Simulation summary

Crystal & Space group & System & Theory & Remark & Result \\
\hline
Sn2Ag2Ba3 & - & (001) surface slab, slab thickness of about 8 Å, surface indexed in the ordered cell & HSEsol & - & mean density of states in a window of roughly ±0.2 eV centred on EF 0.621 states/eV per atom \\
Ti2HfSi3 & C2 & - & DFT (r2SCAN) & - & calculated density 6.386 g/cm3; mean nearest-neighbour (NN) spacing 2.489 Å; a-axis lattice constant 8.114 Å; lattice constant b 9.520 Å; c 5.113 Å; lattice angle β of the conventional cell 109.3 degrees \\
VY3O7 & C222_1 & Vac_{Y}^× center (6-fold site), simulation box of 44 atoms & r²SCAN+rVV10 & - & net spin magnetic moment per cell 3 μB; maximum spin magnetic moment on a single atom 0.679 μB \\
B2 MnNi & - & - & DFT (r2SCAN) & - & mean density of states in a window of roughly ±0.4 eV centred on EF 0.516 states/eV per atom; spin polarisation near the Fermi level -41.33 %; maximum spin magnetic moment on a single atom 3.770 μB \\
(11-20) Al2NiPtTi2 surface & P-6m2 & 4.3 Å thin film & hybrid DFT (HSE06) & doubtful: it includes the strain energy of another functional's geometry & surface energy σ 2.01 J m⁻² \\
(101) Bi2CoTi4 surface & I4/mcm & 10.9 Å thin film & vdW-DF3-opt1 & - & mean density of states in a window of roughly ±0.2 eV centred on EF 1.122 states/eV per atom \\
TaNb2W8 & C2/m & - & DFT (PBEsol) & - & formation enthalpy -0.07 eV per atom \\
BiNiF6 & R-3 & Ge substituting for Bi, 1 in 4 & DFT (r2SCAN) & doubtful & net spin magnetic moment per cell 5 μB \\